First-principles data

Q: What does HSE06 hybrid DFT give for the (100) Hg2CdS3 surface in I-4m2 (slab thickness = 4.1 Å)?
A: The ⟨dNN⟩ is 2.464 Å, the height difference between the highest and lowest nuclei in the film is 2.569 Å and the shortest interatomic contact is 2.461 Å.

Task: estimate the r2SCAN meta-GGA result for Au3InSb in Pmmn.
Answer: density of states within about 0.4 eV of the Fermi energy 0.373 states/eV per atom